Simulation summary

At the DFT-r2SCAN level, a Cu1 Ge4 O12 Tb2(111) slab (P-1) (GeO-terminated, with O beneath, from the bulk band edges) (remark: 4f levels left out) shows an electron affinity of 5.25 eV. According to DFT-r2SCAN, an I1 O3 Rb1(11-20) slab (R3m) (O-terminated, with RbIO beneath, from the bulk band edges) has an electron affinity of 2.93 eV. At the DFT-r2SCAN level, a Fe1 N1(111) slab (F-43m) (Fe-terminated, with N beneath, from the bulk band edges) shows an electron affinity of 4.29 eV. According to DFT-r2SCAN, a Ba1 F4 O1 Ti1(010) slab (Pbcm) (terminated by 3 F, with Ba beneath, from the bulk band edges) has an electron affinity of 2.89 eV. At the DFT-HSE06 level, a half-Heusler LiZnN(110) slab (LiZnN-terminated, with LiZnN beneath, from the bulk band edges) shows an electron affinity of 2.29 eV. According to DFT-HSE06, the (10-11) face of icosahedral boron arsenide (B$_{6}$As) (As-terminated, with B beneath, from the bulk band edges) has an electron affinity of 3.62 eV. According to DFT-r2SCAN, a Ca1 Cu2 La2 O6(101) slab (I4/mmm) (CuO-terminated, with O beneath, from the bulk band edges) has an electron affinity of 3.57 eV. According to DFT-HSE06, a Cu2 O4 Zn1(311) slab (Fd-3m) (terminated by O (out of 3 O), with Cu beneath, from the bulk band edges) has an electron affinity of 6.47 eV. According to DFT-HSE06, a Ba3 O4 Sr1(010) slab (Cmmm) (Ba$_{2}$O$_{2}$-terminated, with BaSrO$_{2}$ beneath, from the bulk band edges) has an electron affinity of 0.01 eV. According to DFT-HSE06, a rock-salt RbF(210) slab (Fm-3m) (RbF-terminated, with RbF beneath, from the bulk band edges) has an electron affinity of -0.37 eV. According to r2SCAN+rVV10, a Hg1 Mg1 Se2(11-20) slab (P3m1) (Hg1 Mg1 Se2-terminated, with Hg1 Mg1 Se2 beneath, from the bulk band edges) has an electron affinity of 5.03 eV. At the DFT-HSE06 level, a Ge7 Sn1 Te8(01-15) slab (R3m) (Sn-terminated, with 3 Ge beneath, from the bulk band edges) shows an electron affinity of 3.79 eV. According to DFT-HSE06, a B6 Ba7 O18 Sn1(10-11) slab (R-3) (Ba-terminated, with 2 O beneath, from the bulk band edges) has an electron affinity of -0.45 eV. According to r2SCAN+rVV10, a Ba2 Cl1 N1(0001) slab (R-3m) (terminated by a half layer of Cl, with Ba beneath, from the bulk band edges) has an electron affinity of 3.50 eV. According to DFT-HSE06, an Ag2 In2 S3 Te1(001) slab (C2) (Ag-terminated, with Te beneath, from the bulk band edges) has an electron affinity of 4.51 eV. At the DFT-r2SCAN level, the (101) surface of Rb3Ta(O2)4 (I-42m) (ending in half a plane of Rb over O, from the bulk band edges) shows an electron affinity of 0.16 eV.